Simulation summary

Formula & System & Theory & Remark & Equilibrium length of the newly formed Cl-Al bond in the optimized product structure [angstrom] \\
\hline
amorphous AlOF model & ligand transfer F* + AlCl2(CH3) → Cl* + AlFCl(CH3), which hands Cl to a top Al atom (originally bonded to 4 F and 2 O), 1.39 nm² cell & r2SCAN+rVV10 & one site of one small amorphous model; the starting site has a lower form & 2.60 \\